Compound; Symmetry; Case; Method; Remark; Result
Y₃LiCu₂; P4/mmm; constrained to the Y₃PdCu₂ lattice; DFT-PBEsol; -; c-axis resistivity–mean free path product 16.89 10⁻¹⁶ Ω m²
Be₅Zr; P6/mmm; -; DFT-PBEsol; -; c-axis resistivity–mean free path product 19.18 10⁻¹⁶ Ω m²
YNi₂P₂; P3̄m1; -; DFT-r2SCAN; -; c-axis resistivity–mean free path product 12.84 10⁻¹⁶ Ω m²
TaMoW₃; I4mm; -; DFT-PBEsol; -; "c-axis resistivity–mean free path product 12.35 10⁻¹⁶ Ω m²; polycrystalline Poisson's ratio ν (Hill average) 0.295; v_L (polycrystal) 5.248 km s⁻¹; transverse elastic wave velocity in the polycrystal 2.830 km s⁻¹; elastic-constant Debye temperature T_D 373.6 K"
AgIn₂; P6₃/mmc; -; DFT-r2SCAN; -; c-axis resistivity–mean free path product 14.55 10⁻¹⁶ Ω m²
Lu₃Sb₂S; P3̄m1; constrained to the Sc₃Sb₂S lattice; DFT-PBEsol; -; c-axis resistivity–mean free path product 39.43 10⁻¹⁶ Ω m²
LuAuSi; P63mc; on the lattice of LaAuSi; DFT-PBEsol; -; c-axis resistivity–mean free path product 20.46 10⁻¹⁶ Ω m²
CuAu₂InSb₂; P4̄m2; -; DFT-r2SCAN; -; c-axis resistivity–mean free path product 20.06 10⁻¹⁶ Ω m²
Ru₂CuAl₃; P3m1; constrained to the Ag₂CuAl₃ lattice; DFT-PBEsol; doubtful; c-axis resistivity–mean free path product 61.02 10⁻¹⁶ Ω m²
ZrTi₂Ru₃; P4/mmm; -; DFT-r2SCAN; -; c-axis resistivity–mean free path product 17.83 10⁻¹⁶ Ω m²
Zr₂RuZn₂; I4/mmm; -; DFT-r2SCAN; -; c-axis resistivity–mean free path product 29.69 10⁻¹⁶ Ω m²
PtNi₃Ge₂; P4mm; -; DFT-PBEsol; -; c-axis resistivity–mean free path product 36.32 10⁻¹⁶ Ω m²
TaNb₂Au₃; P4/mmm; constrained to the TaNb₂Rh₃ lattice; DFT-PBEsol; -; c-axis resistivity–mean free path product 16.19 10⁻¹⁶ Ω m²
Ir2ZnGe; P4/mmm; -; DFT-r2SCAN; -; c-axis resistivity–mean free path product 24.32 10⁻¹⁶ Ω m²
LaZnGa₃; I4̄m2; -; DFT-r2SCAN; -; c-axis resistivity–mean free path product 38.81 10⁻¹⁶ Ω m²
Mg₂LaAs₂; P3̄m1; -; DFT-r2SCAN; -; c-axis resistivity–mean free path product 364.9 10⁻¹⁶ Ω m²